DFT (r2SCAN) run on Y2Pd5Cu2Zn in P4/mbm, No. 127 finished: mean Bader charge (Y) = 1.77 e, mean Bader charge (Pd) = -0.69 e, mean Bader charge (Cu) = -0.18 e, mean Bader charge (Zn) = 0.26 e
DFT (r2SCAN) run on BaCaAg2Au2 in P-3m1, No. 164 finished: plasma frequency = 4.18 eV, rms Fermi velocity = 7.62 ×10⁵ m/s, resistivity times mean free path = 22.3 ×10⁻¹⁶ Ω m², lowest plasma frequency = 2.92 eV, highest plasma frequency = 4.68 eV, resistivity times mean free path along best axis = 18.0 ×10⁻¹⁶ Ω m²
DFT (r2SCAN) run on Pd6AuGa2 in Fmmm, No. 69 finished: calculated band gap with spin-orbit coupling = 0.00 eV
DFT (r2SCAN) run on Ba2BiAlO6 in R-3m, No. 166 finished: volume = 14.2 Å³/atom
r²SCAN+U+rVV10 run on NaTlMoBr6 in P-31c, No. 163 finished: volume = 30.2 Å³/atom
DFT (r2SCAN) run on Ca3P4O13 in C2/c, No. 15 finished: elastic constant (C44) = 31.8 GPa, elastic constant (C55) = 39.8 GPa, elastic constant (C66) = 44.8 GPa, elastic constant (C15) = 3.4 GPa, elastic constant (C25) = -8.2 GPa, elastic constant (C35) = -1.1 GPa
DFT (r2SCAN) run on MoRh2Ir in Cmcm, No. 63 finished: field gradient Vzz (Mo) = -2.40 ×10²¹ V/m², field gradient's asymmetry (Mo) = 0.56, quadrupole coupling size (Mo) = 1.28 MHz, highest NQR line (Mo) = 0.363 MHz, field gradient Vzz (Rh) = 1.26 ×10²¹ V/m², field gradient's asymmetry (Rh) = 0.82
DFT (r2SCAN) run on Y6GeTe2S3 in C2/m, No. 12 finished: calculated band gap with spin-orbit coupling = 0.00 eV
r²SCAN+U run on MgV2O2F6 in P1, No. 1 finished: nearest neighbours (V–O) = 1.64 Å, nearest neighbours (V–F) = 1.89 Å, nearest neighbours (Mg–F) = 1.90 Å
r²SCAN+rVV10 shifted to the HSE06 gap run on NH4BF4 in Pnma finished: refractive index at 589 nm (along a) = 1.38, refractive index at 589 nm (along b) = 1.37, refractive index at 589 nm (along c) = 1.38
r²SCAN+U run on Mn3ClF5 in Cmmm, No. 65 finished: nearest neighbours (Mn–F) = 2.06 Å, nearest neighbours (Mn–Cl) = 2.41 Å
DFT (r2SCAN) run on Ni10ZnP3 in P-3m1, No. 164 finished: colour CIELAB (L*) = 78, colour CIELAB (a*) = 1, colour CIELAB (b*) = 7, colour CIELAB (C*) = 7